When RuCo2NiSi8 [Cm] is calculated with PBEsol, the DOS within ~0.4 eV of E_F is 0.356 states/eV per atom.
We ran r2SCAN on HfZrTi2Mo2N6 [Pm] (+2% biaxial strain in the (001) plane, other dimensions held) and found that its DOS within ~0.4 eV of E_F is 0.297 states/eV per atom, its strain energy is 15.24 meV per atom and its mean biaxial stress (tension positive) is 11.33 GPa.
We ran r2SCAN on V2WHfO8 [Cmmm] (FM spin arrangement) and found that its DOS within ~0.4 eV of E_F is 0.426 states/eV per atom, its spin polarization near the Fermi level is 96.03 % and its maximum site-projected spin moment is 1.680 Bohr magnetons.
When GaFe3Zr2 [P63/mmc] (+2.4% biaxial strain parallel to (10-10)) is calculated with PBEsol, the DOS within ~0.4 eV of E_F is 0.736 states/eV per atom, the spin polarization near the Fermi level is 1.30 %, the maximum site-projected spin moment is 1.622 Bohr magnetons, the strain energy is 15.57 meV per atom and the mean biaxial stress (tension positive) is 7.065 GPa.